DFT results

formula	space group	case	theory	remark	result
In₄NSbPAs	Cm	uniaxially strained by -0.75% along [010]	optB88-vdW	-	elastic strain energy 0.231 meV/atom; uniaxial stress σ (positive in tension) -0.478 GPa
S	C2221	+1.5% biaxial strain in the (001) plane, other dimensions held	PET-OMAD-S+D3(BJ) (machine-learned potential)	-	elastic strain energy 1.216 meV/atom; mean in-plane stress σ∥ (positive = tensile) 0.573 GPa
wurtzite ZnO	-	-1% biaxial strain parallel to (101̄0)	DFT-LDA	-	elastic strain energy 1.357 meV/atom; mean in-plane stress σ∥ (positive = tensile) -1.870 GPa
MgGeP₂	I4̄2d	+2% biaxial strain parallel to (100)	SevenNet-0 (machine-learned potential)	-	elastic strain energy 3.730 meV/atom; mean in-plane stress σ∥ (positive = tensile) 1.312 GPa
CsCo₂P₂	I4/mmm	uniaxial [001] strain of +1.6%, laterally clamped	PET-OMat-S (machine-learned potential)	-	elastic strain energy 0.978 meV/atom; uniaxial stress σ (positive in tension) 0.941 GPa
Sn₄Ge₇Si	P3m1	-2% biaxial strain parallel to (0001)	BLYP	doubtful	elastic strain energy 6.838 meV/atom
Na₂LiInBr₂Cl₄	P1	uniaxial [100] strain of +1.6%, laterally clamped	DFT-LDA	-	elastic strain energy 0.778 meV/atom; uniaxial stress σ (positive in tension) 0.619 GPa
CuPN2	I-42d	+2.25% uniaxial strain along [110]	r2SCAN meta-GGA	-	elastic strain energy 3.580 meV/atom; uniaxial stress σ (positive in tension) 5.508 GPa
BN	F4̄3m	uniaxially strained by +2.4% along [001]	PBEsol+D3	-	elastic strain energy 7.809 meV/atom; uniaxial stress σ (positive in tension) 17.87 GPa
GeC	P6̄m2	-3% biaxial strain parallel to (0001)	DFT-LDA	-	elastic strain energy 38.25 meV/atom; mean in-plane stress σ∥ (positive = tensile) -17.45 GPa
3R-WS₂	R3m	+1.5% biaxial strain parallel to (0001)	rev-vdW-DF2	-	elastic strain energy 6.859 meV/atom; mean in-plane stress σ∥ (positive = tensile) 4.129 GPa
Ba2BiNbO6	R-3	-2% biaxial strain in the (0001) plane	r2SCAN meta-GGA	-	elastic strain energy 9.011 meV/atom; mean in-plane stress σ∥ (positive = tensile) -4.562 GPa
Sc₂SiGeO₇	Cm	-2.25% biaxial strain parallel to (001)	PET-OMat-S (machine-learned potential)	-	elastic strain energy 7.153 meV/atom; mean in-plane stress σ∥ (positive = tensile) -4.153 GPa
Sc3InN4	Cmmm	+3% biaxial strain in the (001) plane	r2SCAN meta-GGA	-	elastic strain energy 27.92 meV/atom; mean in-plane stress σ∥ (positive = tensile) 12.45 GPa
ZnTa2O6	P42/mnm	-1.5% uniaxial strain along [001]	DFT (PBEsol)	-	elastic strain energy 2.239 meV/atom; uniaxial stress σ (positive in tension) -4.202 GPa
Cs₅H₃F₂	C2/m	+1.2% biaxial strain parallel to (001)	r2SCAN meta-GGA	-	elastic strain energy 0.751 meV/atom; mean in-plane stress σ∥ (positive = tensile) 0.331 GPa
HgBeZn₂S₂Se₂	P2	+4.5% shear deformation between [001] and [010]	AM05	-	elastic strain energy 5.362 meV/atom; τ 1.822 GPa
InAl₂GaAs₂Sb₂	Pm	+0.75% biaxial strain parallel to (010)	r2SCAN meta-GGA	-	elastic strain energy 1.195 meV/atom; mean in-plane stress σ∥ (positive = tensile) 0.931 GPa
TmBi₂O₄Br	P4/mmm	+0.75% biaxial strain parallel to (001)	PBEsol+U	doubtful: the cells may be in different spin or electronic states, so their differences needn't come from the stated change	elastic strain energy -132.3 meV/atom
Hf2PtS6	P-3m1	-2% uniaxial strain along [11-20]	r²SCAN+D3(BJ)	-	elastic strain energy 4.234 meV/atom; uniaxial stress σ (positive in tension) -3.235 GPa
Al4NPAs2	P-42m	-1% biaxial strain in the (001) plane	PET-MAD-S 1.6 (machine-learned potential)	-	elastic strain energy 1.779 meV/atom; mean in-plane stress σ∥ (positive = tensile) -1.564 GPa
PdF4	Fdd2	+2.4% biaxial strain in the (001) plane, other dimensions held	optB88-vdW	-	elastic strain energy 5.247 meV/atom; mean in-plane stress σ∥ (positive = tensile) 2.881 GPa
SiC	C2/m	uniaxially strained by -3.6% along [100]	PBE0	-	elastic strain energy 19.97 meV/atom; uniaxial stress σ (positive in tension) -16.65 GPa
Zr₃N₂	R3̄m	uniaxially strained by -2.4% along [11̄00]	PET-MAD-S 1.6 (machine-learned potential)	-	elastic strain energy 1.994 meV/atom; uniaxial stress σ (positive in tension) -3.597 GPa
CaAl2Te4	P4/nbm	+0.5% biaxial strain in the (001) plane	WC	-	elastic strain energy 0.205 meV/atom; mean in-plane stress σ∥ (positive = tensile) 0.297 GPa
ThOsH₆	R3̄m	+1% biaxial strain parallel to (101̄0)	r²SCAN+rVV10	-	elastic strain energy 1.157 meV/atom; mean in-plane stress σ∥ (positive = tensile) 2.130 GPa
Li4HF3	Pm-3m	+0.75% shear strain between [110] and [001]	TM	-	elastic strain energy 0.064 meV/atom; τ 0.459 GPa
Ga₂AlNP₂	Imm2	-3% biaxial strain parallel to (001)	DFT (PBEsol)	-	elastic strain energy 16.76 meV/atom; mean in-plane stress σ∥ (positive = tensile) -5.377 GPa
In₂AlP₂As	I4̄m2	+1.6% biaxial strain parallel to (001)	DFT-LDA	-	elastic strain energy 3.660 meV/atom; mean in-plane stress σ∥ (positive = tensile) 1.485 GPa
InSbSeTe₂	C2/m	uniaxial [010] strain of +3%, laterally clamped	r²SCAN+D3(BJ)	-	elastic strain energy 5.748 meV/atom; uniaxial stress σ (positive in tension) 1.945 GPa
Pb₅SnTe₆	C2/m	+2.25% biaxial strain parallel to (100)	N12	-	elastic strain energy 5.842 meV/atom; mean in-plane stress σ∥ (positive = tensile) 1.257 GPa
WSnO₄	Pnna	+1.5% biaxial strain parallel to (001)	HSE06 hybrid DFT	-	elastic strain energy 2.927 meV/atom; mean in-plane stress σ∥ (positive = tensile) 2.239 GPa